First-principles data

Crystal & Symmetry & Case & Theory & Remark & Result \\
\hline
amorphous In-Ga oxide (In:Ga = 1:1) & - & Ga atom (bonded to 4 O; 3.06 Å from the defect) at interstitial H (charge -1; as a hydroxyl; nearest metals Ga at 2.6 Å, In at 2.7 Å, In at 2.9 Å, In at 2.9 Å and Ga at 2.9 Å) & HSE06 on r2SCAN geometries & such values missed their lab check; a learned potential made the glass; metals trap two of the electrons, and in HSE06 such forms are almost never as stable as charge +1 & quadrupole coupling C_Q of ⁷¹Ga -32.8 MHz \\
indium gallium oxide (amorphous, 1 In per 5 Ga) & - & O atom (of a hydroxyl; neighbours Ga at 1.91 Å (which has 4 O), Ga at 1.97 Å (5 O); H at 0.999 Å; 1.0 Å from the defect) at interstitial H (charge +1; as a hydroxyl; nearest metals Ga at 2.3 Å, Ga at 2.4 Å, Ga at 2.5 Å, In at 3.1 Å and In at 3.2 Å), 1 eV broadening applied, energy calibrant: measured ZnO peak & r2SCAN with a full core hole & such values missed their lab check; a learned potential made the glass & onset of the O K-edge absorption (where the cross-section reaches 0.25 Mb) 534.18 eV; centroid of the O K-edge absorption (over 528 to 548 eV) 539.55 eV; peak energy of the O K-edge absorption (1st of 2 peaks) 536.0 eV; peak energy of the O K-edge absorption (2nd of 2 peaks) 539.1 eV \\
reaction MoOCl4(g) + 4/7 (CH3)2NNH2(g) → Mo(s) + 4/7 HCN(g) + 4/7 CO(g) + 2/7 N2(g) + 3/14 O2(g) + 4 HCl(g) & - & - & r2SCAN+rVV10//rev-vdW-DF2 & this method missed its lab check, putting depositions too far uphill & electronic reaction energy 3.98 eV; reaction free energy with each gas at 1 bar (200 °C) 0.75 eV; reaction free energy with each gas at 1 bar (300 °C) 0.18 eV; reaction free energy with each gas at 1 bar (400 °C) -0.40 eV \\
monoclinic ZrO₂ & P2₁/c & Ga_Zr-Sr_Zr complex, charge -3, atom: O with 1 Ga at 1.87 Å, 1 Zr at 2.02 Å and 1 Sr at 2.36 Å, 1.9 Å from the defect & r²SCAN & - & Bader charge of O (ground state) -1.31 e; change in the Bader charge of O (from the perfect crystal) -0.01 e \\
pristine p(2×2)-reconstructed Ge(100) with buckled dimers & - & Si atom (in Cl2Si; bonded to 2 Cl, and to 2 Ge of the surface) of the adsorbed product of the step SiCl3* → SiCl2* + Cl* (earlier: Si2Cl6 dissociates at its bond to SiCl3; SiCl3 = trichlorosilyl), adsorbate coverage of 0.78 per nm² & r2SCAN+rVV10 & the product may have lower forms & shortest bond length Si-Cl 2.05 Å; longest bond length Si-Cl 2.08 Å; shortest bond length Si-Ge (to the surface) 2.45 Å; longest bond length Si-Ge (to the surface) 2.49 Å; height above the adsorbate-free surface's top heavy atom 1.2 Å \\
Al(N(CH₃)₂)3Cl* ⟶ Al(N(CH₃)₂)3* + Cl* over Al-terminated D023-ZrAl₃(110) & - & - & harmonic transition-state theory on optB88-vdW//rev-vdW-DF2 & the same calculation in rev-vdW-DF2 missed its lab check on barriers & log10 of the forward rate constant in s⁻¹ (200 °C) 6.7; log10 of the forward rate constant in s⁻¹ (300 °C) 8.0; log10 of the forward rate constant in s⁻¹ (400 °C) 8.9; log10 of the backward rate constant in s⁻¹ (300 °C, per site at unit coverages) 3.6 \\
the reaction CH3CH(CH3)OH* → CH3CH(CH3)O* + H* on Ru(0001) precovered with 5.9 CH3 per nm² & - & 1.02 nm² cell & harmonic transition-state theory on rev-vdW-DF2 & this method missed its lab check on clean surfaces' barriers; may be too fast, as any rise to the separated fragments isn't counted & log10 of the forward rate constant in s⁻¹ (200 °C) 8.9; log10 of the forward rate constant in s⁻¹ (300 °C) 9.6; log10 of the forward rate constant in s⁻¹ (400 °C) 10.1 \\
interstitial H near the interface of HfSiO4 on Si(001) & - & 0.1 Å into the Si from interface 2, the lower (001) face of Si against HfSiO4, bonded to 1 O at charge +1, bonded to 1 Si at charge -1 & HSE06 & one site in one model; a metastable level; its rebonding leaves an atom further out short of a bond; this method missed its lab check & transition level above valence band of amorphous HfSiO4 (0/-1) 3.84 eV; transition level below conduction band of amorphous HfSiO4 (0/-1) 2.06 eV \\